Calculated properties

Crystal & Space group & Theory & Modulus of rigidity [GPa] & Modulus of elasticity in tension [GPa] \\
\hline
AgTaWO6 & Ima2 & r²SCAN+rVV10 & 53 & 138 \\
orthorhombic Ga8Cu3Ca3 & Immm, no. 71 & r²SCAN+rVV10 & 56 & 136 \\
rhombohedral Co4Fe3Si & R-3m, no. 166 & r²SCAN & 121 & 304 \\
cubic ZrCa6O8 & Fm-3m, no. 225 & r²SCAN & 73 & 179 \\
rhombohedral Zr3Sc5N8 & R-3m, no. 166 & r²SCAN & 173 & 416 \\
monoclinic Ga31RuSb24As8 & Cm, no. 8 & r²SCAN+rVV10 & 35 & 88 \\
InGaAsP & R3m & r²SCAN+rVV10 & 39 & 100 \\
tetragonal NbTaSe & P4/nmm, no. 129 & r²SCAN+D4 & 49 & 121 \\
orthorhombic Co2FeLu2 & Immm, no. 71 & r²SCAN & 36 & 98 \\
CaZn11 & I41/amd & GGA-PBEsol & 52 & 130 \\
monoclinic InAu6Mg3 & P2_1/m, no. 11 & GGA-PBEsol & 25 & 71 \\
hexagonal NbNaS2 & P6_3/mmc, no. 194 & r²SCAN & 55 & 134 \\
tetragonal Mo3Hf2Si4 & P4_12_12, no. 92 & r²SCAN & 106 & 271 \\
monoclinic Zr8C4N3 & C2/m, no. 12 & GGA-PBEsol & 155 & 379 \\
triclinic sodium calcium pyrophosphate & P-1, no. 2 & r²SCAN & 28 & 70 \\
tetragonal In2CuPSe2 & I-4m2, no. 119 & r²SCAN+rVV10 & 26 & 69 \\
cubic NiNb3 & Pm-3n, no. 223 & r²SCAN & 85 & 221 \\
monoclinic CrSb2S4Br & C2/m, no. 12 & r²SCAN & 19 & 46 \\
Cu2GeTe2S & Cc & r²SCAN & 25 & 67 \\
tetragonal Ga2ZnTi & P4/mmm, no. 123 & r²SCAN+rVV10 & 81 & 198 \\
LaNi2Cu3 & P6/mmm & r²SCAN & 53 & 140 \\
orthorhombic Ti3CaO7 & Pnma, no. 62 & r²SCAN & 40 & 94 \\
Th2CN & R-3m & GGA-PBEsol & 86 & 220 \\
L21 InTiNi2 & - & r²SCAN & 52 & 141 \\
tetragonal Ti2HfAs & P4_2/n, no. 86 & GGA-PBEsol & 69 & 179 \\
trigonal Al2TaHf3C2 & P3m1, no. 156 & DFT-LDA & 119 & 288 \\
monoclinic GaCo4Y4 & C2/m, no. 12 & r²SCAN+rVV10 & 30 & 80 \\
cubic Hf4N & Pm-3m, no. 221 & r²SCAN & 86 & 218 \\
orthorhombic ZnCd3O4 & Pmn2_1, no. 31 & r²SCAN+rVV10 & 19 & 53 \\
orthorhombic calcium magnesium silicide & Pnma, no. 62 & r²SCAN & 44 & 104 \\
Zr6MnZn5 & Immm & r²SCAN & 49 & 129 \\
monoclinic CdAg2SiTe2S2 & C2, no. 5 & r²SCAN+rVV10 & 15 & 40 \\